Formula  Case  Functional  Remark  ¹⁷O quadrupolar coupling constant C_Q [MHz]
amorphous InGaZnO$_{4}$  O atom (bonded to 3 In, 1 Ga and 1 Zn; 2.63 Å from the defect) at interstitial H (charge -1; as H on metal; nearest metals Zn at 1.7 Å, In at 1.9 Å, Zn at 2.4 Å, In at 3.1 Å and Ga at 3.5 Å)  HSE06 on r2SCAN geometries  such values missed their lab check; a learned potential made the glass; usually not the lowest form at this charge  -1.28